Within r2SCAN ΔSCF on r2SCAN+rVV10 geometries, a surface Hf atom (bonded to 4 O and 2 F, and to O of the adsorbate; 1.0 Å below the adsorbate-free surface's top heavy atom) beside intact adsorbed H2O on HfO2(001) (monoclinic, fluorinated, bridging F: 7.6 nm⁻²) (at a coverage of 0.95/nm²) (remark: its lab check passed, but had no case like this; one of several forms of this termination; the surface is metastable, as it has a lower form; its calibration, in a metal, may not carry over; less sure for a transition metal in a compound) is found to have a Hf 4f7/2 core ionization energy (relative to the vacuum level of the surface with no adsorbate, calibrated using one experimental peak) of 22.76 eV.